## ordered Hf0.5Zr0.5O2 in #7, oxygen–zirconium divacancy (Va(O)–Va(Zr)), alloy with ordered site occupancy
DFT (r2SCAN) results
remark: the host may rearrange around v_O–v_Zr(+1); the host may rearrange around v_Zr(-1); v_Zr can rearrange into a lower defect
E_bind for Va(O)²⁺ + Va(Zr)¹⁻ → (Va(O)-Va(Zr))¹⁺ (energy cost of separating the pair): 1.59 eV

## NiCu2Zn5 intermetallic in #139, (001) slab, terminated by 2 Zn over 2 Cu
DFT (r2SCAN) results
work function Φ: 4.2 eV

## monoclinic SiAs, Ge substitutional on As, crystallographic site 4i, (x, y, z) = (0.33, 0, 0.33)
r2SCAN+rVV10 with HSE06 band edges results
emission FWHM at 300 K for electron capture in charge state 0: 0.30 eV

## ordered GeSe0.875S0.125 in #2, vacant Ge site, 2i site at (0.33, 0.73, 0.63), under the growth conditions most favorable for the defect
r2SCAN+rVV10 with HSE06 band edges results
defect formation energy with EF halfway between the VBM and CBM: 0.37 eV

## diamond-cubic Ge in #227, vacancy, in the growth environment that most promotes this defect
r2SCAN with HSE06 band edges results
remark: In silicon so small a cell misses the pairing of the vacancy's bonds, so +1 comes out stable, which it isn't, and in r2SCAN the levels were 0.4 eV off
defect formation energy with EF halfway between the VBM and CBM: 2.71 eV

## B1 YSe, neutral vacant Se site, selenium-rich environment
DFT (r2SCAN) results
formation energy before relaxation: 4.38 eV

## AlVMoO7 in Pnma, (100) surface, ending in O over MoO2, from the bulk band edges
DFT (r2SCAN) results
electron affinity (EA): 6.4 eV

## diamond-cubic Si, migration of the O(Si)–Va(Si) pair, net charge 0, unpaired electrons: 2
hybrid DFT (HSE06) results
remark: If the spin changes on the way, to 0 unpaired electrons, the barrier in r2SCAN could be as low as 1.97 eV; If the spin changes on the way, to 0 unpaired electrons, the barrier in HSE06 could be as low as 2.16 eV; In r2SCAN, in the smaller cell, this record's own spin lies at only 1.89 eV at the highest saddle of the path with 0 unpaired electrons; this method missed its lab check
3D migration barrier: 2.46 eV